R3m MoS2(0001) on P-3m1 Ge2Sb2Te5(0001)
functional: r2SCAN+rVV10
work of separation per unit area: 0.28 J m-2
minimum interfacial distance: 3.55 Å
interface dipole potential step ΔV: 0.20 eV

Cr(110) on TiO2(001) (anatase structure)
functional: r2SCAN+rVV10
remark: this method failed a lab check: a work of adhesion's change between two substrates
interface separation energy: 2.20 J m-2
min(W_sep, 2γ_metal): 2.20 J m-2
Young contact angle θY: 107 deg

Pa-3 CuS2(100) on R-3 In6WO12(11-20)
functional: r2SCAN+rVV10
minimum interfacial distance: 2.09 Å
interface dipole potential step ΔV: -0.14 eV

Pm-3m LaAlO3 (110) covered by Fm-3m Rh (110)
functional: r2SCAN+rVV10 with HSE06 band edges
remark: this method failed a lab check: a barrier's change between two metals on one substrate
Ec − EF at the interface: 2.02 eV
EF − Ev at the interface: 2.85 eV

Cm AlGa3N4(010) [wurtzite (11-20)] on Pmc21 AlGaN2(100) [wurtzite (11-20)]
functional: r2SCAN+rVV10 with HSE06 band edges
valence band offset of the film with respect to the substrate: 0.27 eV
conduction band offset of the film with respect to the substrate: -0.38 eV

amorphous SiO2/largely crystalline HfO2 with an oxide layer of 75% Ba and 25% Y
functional: r2SCAN with HSE06's opening
remark: a learned potential made the glass
theoretical Eg(slab): 4.646 eV

Au(001) on SiC(110) (zinc blende structure)
functional: r2SCAN+rVV10
remark: this method failed its lab check
interface separation energy: 2.27 J m-2
min(W_sep, 2γ_metal): 2.27 J m-2
Young contact angle θY: 51 deg
lab value: Au on SiC: work of adhesion 0.26 J/m² (1423 K, liquid metal)

GaAs (110)–Nb4N5 interface
functional: DFT (r2SCAN)
interface energy E_int: 1.59 J m-2

Fm-3m K2S(111) on F-43m InSb(110)
functional: r2SCAN+rVV10
work of separation per unit area: 0.19 J m-2
minimum interfacial distance: 3.44 Å
interface dipole potential step ΔV: -1.06 eV

film of Ir (111) on zinc blende-structured BN (110)
functional: r2SCAN+rVV10
interfacial separation: 1.95 Å

6H-SiC (000-1)–Cr interface
functional: DFT (r2SCAN)
interface energy E_int: 2.48 J m-2

Pbam PbZrO3 (011) covered by P-3m1 SiTe2 (01-11)
functional: r2SCAN+rVV10 with HSE06 band edges
remark: this method failed a lab check: a barrier's change between two metals on one substrate
Ec − EF at the interface: 1.97 eV
EF − Ev at the interface: 1.57 eV

InP (100)–PdSi interface
functional: r2SCAN with HSE06 band edges
remark: this method failed a lab check: a barrier's change between two contacts on one III–V crystal; this method failed a lab check: a barrier's change between two nitrides or other such compounds on Si or Ge
Ec − EF at the interface: 0.45 eV
EF − Ev at the interface: 0.89 eV

Pm-3m KNiF3 (110) deposited on F-43m GaN (110)
functional: r2SCAN+rVV10
work of separation per unit area: 1.62 J m-2
minimum interfacial distance: 1.89 Å
interface dipole potential step ΔV: -0.07 eV

P42/mnm TiO2(100) on I41/amd Mg2NF(001)
functional: r2SCAN+rVV10 with HSE06 band edges
valence band offset of the film with respect to the substrate: -1.63 eV
conduction band offset of the film with respect to the substrate: -1.92 eV

I41/amd Mo2N (001) deposited on C2/m CuAl (001)
functional: r2SCAN+rVV10
work of separation per unit area: 2.76 J m-2
minimum interfacial distance: 1.97 Å
contact potential difference Φ(film) − Φ(substrate): -0.72 eV